Computed values

Calculations on P42/nmc tetragonal HfO2:N (3.12% of anion sites) with charge-compensating V_O (1.56% of O sites) (lattice-matched to the (001) plane of the polar phase at 0% biaxial strain, in its own lowest-energy orientation, Hf32O61N2 supercell) with r2SCAN+rVV10 (remark: the tetragonal cell is distorted, and is tetragonal only on average) yield an average AIM (Bader) charge of Hf of 2.72 e, an average AIM (Bader) charge of O of -1.37 e and an average AIM (Bader) charge of N of -1.79 e.
Calculations on monoclinic (P21/c) HfO2 with Sc on 12.5% of the cation sites and compensating vacancies on 3.12% of the O sites (clamped to the polar phase's (001) plane at +2% biaxial strain, in its own lowest orientation, one quasi-random Hf28Sc4O62 cell) with r2SCAN+rVV10 yield an average AIM (Bader) charge of Hf of 2.71 e.